First-principles data

We ran HSE06 on an ultrathin sheet of MoSeTe (remark: doubtful) and found that its ionization energy is 5.9 eV. We ran PBE+D3(BJ) on Nb4S3Se5 in P3m1 (+1.5% biaxial strain in the (0001) plane) and found that its unit-cell parameter a is 3.428 Å, its unit-cell edge length c is 23.79 Å, its crystal density is 5.916 g/cm3, its average nearest-neighbor distance is 2.539 Å, its minimum first-shell coordination distance d_min of Nb is 2.474 Å and its d_max from Nb to its first coordination shell is 2.614 Å. When RuCoNiSi6 in P3m1 is calculated with PBE, the unit-cell parameter a is 3.838 Å, the unit-cell edge length c is 9.700 Å, the crystal density is 5.195 g/cm3, the average nearest-neighbor distance is 2.334 Å, the minimum first-shell coordination distance d_min of Ru is 2.405 Å and the d_max from Ru to its first coordination shell is 2.528 Å. When Hf4C3N in Pm-3m is calculated with PBE, the near-Fermi-level density of states (DOS, window half-width ≈ 0.2 eV) is 0.177 states/eV per atom. When AlGaIn2S6 in P-6m2 is calculated with SevenNet-l3i5 (machine-learned potential), the Hill shear modulus is 25.05 GPa, the E_Hill is 67.65 GPa, the elastic stiffness coefficient c11 is 107.6 GPa, the elastic stiffness coefficient c12 is 76.59 GPa, the elastic stiffness coefficient c13 is 49.92 GPa and the elastic stiffness coefficient c33 is 112.2 GPa. We ran PBE on MoZrN2 in P4/mmm and found that its crystal density is 7.996 g/cm3, its average nearest-neighbor distance is 2.231 Å, its unit-cell parameter a is 3.155 Å, its unit-cell edge length c is 4.488 Å and its mean distance between the molybdenum site and the 6 closest atoms is 2.235 Å. When Zn4TeSe3 in P-43m is calculated with PBE, the average electron effective mass is 0.08 m_0. When Be2RbBO3F2 in R32 is calculated with r2SCAN+D3(BJ), the average electron effective mass is 0.54 m_0. We ran PET-OMAD-S (machine-learned potential) on MoHfN2 in Pnnm and found that its atomic volume is 11 Å³/atom. When Pd4GeSi3 in Pm (-3% biaxial strain in the (010) plane, other dimensions held) is calculated with LAK, the near-Fermi-level density of states (DOS, window half-width ≈ 0.2 eV) is 0.207 states/eV per atom. We ran SevenNet-0 (machine-learned potential) on MnZrSr2O6 in P4/mmm (remark: not the ground state) and found that its minimum optical phonon frequency ω_min at the Γ point (imaginary modes negative) is -96.12 1/cm. We ran MACE-MPA-0 (machine-learned potential) on BiPbAu4 in F-43m (+1.6% biaxial strain in the (001) plane) and found that its elastic strain energy is 1.585 meV/atom and its ⟨σ∥⟩ (tension positive) is 0.692 GPa. When Ni2CoRuSi8 in P2/m is calculated with PBEsol, the near-Fermi-level density of states (DOS, window half-width ≈ 0.4 eV) is 0.292 states/eV per atom. When NaKF2 in R-3m is calculated with PBEsol, the theoretical Eg (direct) is 6.058 eV. We ran PBEsol on Al2Ni in I4/mmm and found that its bulk modulus B0 is 134 GPa. When ZnHgSe2 in R3m (+1.6% biaxial strain in the (11-20) plane) is calculated with LDA, the atomic volume is 25 Å³/atom. We ran PET-OMat-S (machine-learned potential) on AlBNAs in R3m (-1.5% biaxial strain in the (10-10) plane) and found that its minimum optical phonon frequency ω_min at the Γ point (imaginary modes negative) is 143.9 1/cm. We ran PET-OMat-S (machine-learned potential) on SnMgSe2 in Pmn21 (remark: doubtful: the cell's symmetry or starting geometry may have kept it from a lower structure) and found that its atomic volume is 30 Å³/atom. We ran LDA on Sn2Ge2SeS2Te in Pm (+1.6% uniaxial strain along [001], other dimensions held) and found that its hole effective mass mh* harmonically averaged over directions is 0.412 m_0. We ran r2SCAN+rVV10 on BiSbSe2Te in R3m and found that its atomic volume is 30 Å³/atom. We ran PBEsol on HfFe2V in Fm-3m (remark: without LO-TO splitting) and found that its highest-frequency Γ mode without LO–TO splitting is 221 1/cm. We ran LDA on Ni2CoFeB2 in Fmm2 and found that its near-Fermi-level density of states (DOS, window half-width ≈ 0.2 eV) is 0.874 states/eV per atom, its spin polarization around the Fermi energy is -40.53 % and its largest on-site spin moment is 2.223 μ_B. We ran PBEsol+D3(BJ) on SnCuIn2 in C2/m and found that its near-Fermi-level density of states (DOS, window half-width ≈ 0.2 eV) is 0.380 states/eV per atom and its mean magnitude of the group velocity on the Fermi surface is 11.37 10⁵ m/s. We ran PET-OMAD-S (machine-learned potential) on GaAlP2 in R3m (+3.6% biaxial strain in the (0001) plane) and found that its elastic strain energy is 27.32 meV/atom and its ⟨σ∥⟩ (tension positive) is 5.688 GPa.